Simulation summary

Task: estimate the r2SCAN result for Lu2RhHg (P4/mmm, no. 123).
Answer: V/N 21.1 Å^3/atom

Q: What does rev-vdW-DF2 give for InSb3Te6 (R-3m)?
A: The V/N is 32.3 Å^3/atom.

Task: estimate the r2SCAN+rVV10 result for Hf2ON2 (P1, no. 1).
Answer: V/N 12.6 Å^3/atom

Task: estimate the r2SCAN result for KLuSe2 (R-3m, no. 166).
Answer: V/N 27.9 Å^3/atom

Task: estimate the r2SCAN+rVV10 result for FeCo5 (Cmmm, no. 65).
Answer: V/N 10.9 Å^3/atom

Task: estimate the r2SCAN result for V3GeC (Cmcm, no. 63).
Answer: V/N 11.9 Å^3/atom

Task: estimate the r2SCAN result for Li4Sn3S8 (R-3m, no. 166).
Answer: V/N 20.3 Å^3/atom

Task: estimate the r2SCAN result for DyZrN2 (R-3m).
Answer: V/N 13.1 Å^3/atom